an O vacancy with added S near the interface of amorphous Al2O3 on amorphous In3GaZn2O8, 0.4 Å into the amorphous Al2O3 from interface 1 by DFT-HSE06 (remark: one site in one model; a metastable level; this method missed its lab check) -> transition level above valence band of amorphous In3GaZn2O8 (+3/+2) 0.89 eV, transition level above valence band of amorphous In3GaZn2O8 (+2/+1) 2.15 eV, transition level above valence band of amorphous In3GaZn2O8 (+1/0) 1.32 eV
an O vacancy near the interface of amorphous HfO2 on amorphous In3GaZn2O8, 0.5 Å into the amorphous In3GaZn2O8 from interface 1, at a site bonded to 1 Ga + 1 Hf + 1 Zn by HISS (remark: one site in one model; a metastable level in HSE06; the same calculation in HSE06 missed its lab check) -> transition level above valence band of amorphous In3GaZn2O8 (+1/0) 1.67 eV